Y2Ni3PdSi4 (space group P-4m2) by r2SCAN (remark: metallic, and in good metals electrons carry most of the heat) → Pugh's ductility index (B/G) 2.05, longitudinal wave velocity 6.26 km s⁻¹, shear-wave speed c_s 3.40 km s⁻¹, average speed of sound 3.80 km s⁻¹, Debye temperature θ_D 456 K, amorphous limit of the lattice thermal conductivity 1.2 W/m·K
rhombohedral YUO4 (space group R-3m, no. 166) by r2SCAN+U shifted to the HSE06 gap → n_o(589 nm) 2.22, n_c(589 nm) 2.28
monoclinic La3Pd8Ga3 (space group C2/m, no. 12) by r2SCAN → Pd–Ga nearest-neighbor distance 2.52 Å, La–Pd nearest-neighbor distance 2.99 Å
Y2RhGa3 (space group P63/mmc) by r2SCAN → C_abs/V of a small sphere in water (400–700 nm) 12 μm²/μm³, C_abs/V of a small sphere in water (700–1350 nm) 4.8 μm²/μm³
rhombohedral Te2O3F3 (space group R-3, no. 148) by r2SCAN+rVV10 → electron effective mass m_n* (density of states) 2.1 mₑ, effective density of states in the conduction band at 300 K 7.7e+19 cm^-3, energy offset of the second conduction band from the first 0.00 eV, hole mass 17 mₑ, hole density-of-states effective mass 17 mₑ, N_V (300 K) 1.7e+21 cm^-3
monoclinic ordered Ba1.5Sr0.5Pt (space group C2/m, no. 12) by r2SCAN+rVV10 → V_zz(Sr) 0.97 ×10²¹ V/m², EFG asymmetry parameter η at the Sr site 0.27, absolute value of eQV_zz/h at the strontium nucleus 7.15 MHz, position of the highest-frequency peak in the strontium NQR spectrum 1.18 MHz
rhombohedral Cs2RbAg3Bi2 (space group R-3m, no. 166) by r2SCAN+rVV10 → volume 36.6 Å³/atom
Rb4BiF (space group Cmcm) by r2SCAN+rVV10 → occupation n_2p per F atom 5.7, mean energy of the filled fluorine 2p states measured from the valence band edge -5.39 eV
monoclinic SnGeOF2 (space group C2/m, no. 12) by r2SCAN+rVV10 → V_zz(Sn) -32.3 ×10²¹ V/m², EFG asymmetry parameter η at the Sn site 0.38, V_zz(Ge) -22.2 ×10²¹ V/m², EFG asymmetry parameter η at the Ge site 0.37, absolute value of eQV_zz/h at the germanium nucleus 105 MHz, position of the highest-frequency peak in the germanium NQR spectrum 17.3 MHz
tetragonal Sc2Ru5SiB2 (space group P4/mbm, no. 127) by r2SCAN → CIELAB lightness L* 69, colour parameter a* 5, b* value -2, C* (CIELAB color) 6
tetragonal Y4MgRh5 (space group P4/mmm, no. 123) by r2SCAN → plasma energy ħω_p 4.23 eV, root-mean-square Fermi velocity 6.39 ×10⁵ m/s, figure of merit ρ_0λ 19.0 ×10⁻¹⁶ Ω m², minimum unscreened plasma frequency 4.03 eV, largest principal plasma frequency 4.60 eV, ρ × λ (best axis) 17.5 ×10⁻¹⁶ Ω m²
orthorhombic BaAg2Te2 (space group Pnma, no. 62) by r2SCAN+rVV10 → occupation n_5p per Te atom 5.1, mean energy of the filled tellurium 5p states measured from the valence band edge -2.56 eV
orthorhombic Rb2LiGaSb2 (space group Ibam, no. 72) by r2SCAN+rVV10 → energy separation between the two highest valence bands 0.13 eV
Cs2SrV4O12 (space group P4/mmm) by r2SCAN → compression modulus 53 GPa
rhombohedral Sr3Rh7Sn2 (space group R-3m, no. 166) by r2SCAN → reflectivity at 450 nm 55 %, reflectivity at 550 nm 60 %, reflectivity at 633 nm 62 %, reflectivity at 650 nm 63 %
tetragonal Ti2MoZn (space group P4/mmm, no. 123) by r2SCAN → average Bader charge of Ti 1.12 e, average Bader charge of Mo -1.19 e, average Bader charge of Zn -1.05 e
ZnMnSnS4 (space group Imma) by r2SCAN → density of states at the Fermi level 0.056 per eV per atom
PtSeS (space group P21/m) by r2SCAN+rVV10 → mean atoms-in-molecules (AIM) basin volume for Pt 16.9 Å^3, mean atoms-in-molecules (AIM) basin volume for Se 22.5 Å^3, mean atoms-in-molecules (AIM) basin volume for S 20.9 Å^3
AgCuAsO4 (space group I-4) by HSE06 → largest magnitude of the magnetisation integrated over one Cu-centred atomic sphere 0.76 Bohr magnetons
hexagonal Nb2CrFe3 (space group P63/mmc, no. 194) by r2SCAN → Fe–Fe nearest-neighbor distance 2.39 Å, Cr–Fe nearest-neighbor distance 2.46 Å, Nb–Cr nearest-neighbor distance 2.84 Å
tetragonal Zr2GaSb3 (space group P-4m2, no. 115) by r2SCAN → E_f -0.66 eV per atom
monoclinic GdCrRuO6 (space group Cc, no. 9) by r2SCAN+U → electron effective mass m_n* (density of states) 15 mₑ, effective density of states in the conduction band at 300 K 1.5e+21 cm^-3, spacing of the two lowest conduction bands in the spin channel of the CBM 0.00 eV, hole mass 5.0 mₑ, hole density-of-states effective mass 4.4 mₑ, N_V (300 K) 2.3e+20 cm^-3
La8Au2Zn (space group C2/m) by r2SCAN → calculated fundamental gap including spin–orbit effects 0.00 eV
Sr2RhIr (space group Amm2) by r2SCAN → Rh–Ir nearest-neighbor distance 2.40 Å, Sr–Rh nearest-neighbor distance 3.04 Å, Sr–Ir nearest-neighbor distance 3.06 Å
hexagonal YbPtAs (space group P63/mmc, no. 194) by r2SCAN → volume 20.5 Å³/atom
tetragonal Rb2AuO2 (space group I4/mmm, no. 139) by r2SCAN+rVV10 → compression modulus 32 GPa
orthorhombic YbAlAsO (space group Pmc21, no. 26) by r2SCAN → effective electron mass in the a direction 0.26 mₑ, electron effective mass along c 0.34 mₑ, effective mass of electrons along the crystallographic b axis 0.45 mₑ
monoclinic CrNb2Te6 (space group C2/m, no. 12) by r2SCAN+rVV10 → V_zz(Cr) 1.36 ×10²¹ V/m², EFG asymmetry parameter η at the Cr site 0.18, absolute value of eQV_zz/h at the chromium nucleus 4.95 MHz, position of the highest-frequency peak in the chromium NQR spectrum 2.49 MHz, V_zz(Nb) 5.39 ×10²¹ V/m², EFG asymmetry parameter η at the Nb site 0.96
rhombohedral CsCeIn2Br6 (space group R3, no. 146) by r2SCAN+U → opposite-spin valence band edge below the VBM 0.00 eV, spin splitting between the conduction band edges 0.85 eV
orthorhombic Ca2Cu3P4 (space group Ibam, no. 72) by r2SCAN → PDOS(E_F) of calcium 3d orbitals per eV per atom of Ca 0.083, PDOS(E_F) of copper 3d orbitals per eV per atom of Cu 0.10, PDOS(E_F) of phosphorus 3p orbitals per eV per atom of P 0.27
Na3NpSn2Te6 (space group C2/m) by r2SCAN+rVV10 → mean atoms-in-molecules (AIM) basin volume for Na 10.2 Å^3, mean atoms-in-molecules (AIM) basin volume for Np 22.4 Å^3, mean atoms-in-molecules (AIM) basin volume for Sn 24.2 Å^3, mean atoms-in-molecules (AIM) basin volume for Te 46.0 Å^3
TaRhZn (space group P63/mmc) by r2SCAN → calculated fundamental gap including spin–orbit effects 0.00 eV